First-principles data

crystal  symmetry  case  functional  remark  result
one Ar atom on free-standing monolayer h-BN with a six-atom hole (one ring) whose 6 rim atoms each carry one H  -  -  transition-state theory on RPBE-D3(0) on r2SCAN+rVV10 geometries  not checked against measurements; rough, by a factor of ten or more; no tunnelling  log10 k (through-sheet barrier-crossing rate k in s⁻¹ per opening, from gas at 1 bar, 25 °C) -18.8; log10 k (through-sheet barrier-crossing rate k in s⁻¹ per opening, from gas at 1 bar, 400 °C) -4.9
4H-SiC  P6₃mc  Ga_Si defect, most stable geometry for each charge state  HSE06  not checked against measurements  defect relaxation volume for q = 0 4.4 Å3; formation energy sensitivity to equibiaxial tensile strain in the (001) plane for the defect with charge 0, ∂E_form/∂ε -84 meV/%; strain derivative of the defect formation energy for uniaxial stress along [100] (tensile strain positive), charge state 0, minimum over defect orientations -77 meV/%; highest slope of formation energy vs. tensile strain among defect orientations, uniaxial stress along [100], charge 0 -11 meV/%
TiN(111), with a full layer of O in the places of the next N, and H on one O in three  -  reaction O-[C5H13O2Si]* + MoO2Cl2 → O-MoO2Cl* + [C5H13O2Si]Cl at a full inhibitor layer of trimethoxy(propyl)silane (bound by Si(nPr)(OMe)3 + H* → SiC5H13O2* + CH4O; 1.8 per nm²), 1.62 nm² cell, gas at 10 Pa  transition-state theory on optB88-vdW//r2SCAN+rVV10  not checked against measurements; a surface atom is drawn up, over an unknown barrier; from a constrained structure, not a true saddle; other bonds change too; the adsorbed precursor is ionized, so this holds only at about one per cell; with estimated vibrations  log10 of the rate constant from the adsorbed state in s⁻¹ at 400 °C 4.0
removal of one iodine atom from an isolated TeHI molecule to leave TeH  -  -  PBE0-D3(BJ)//ωB97X-D3(BJ)  not checked against measurements  D_0 1.65 eV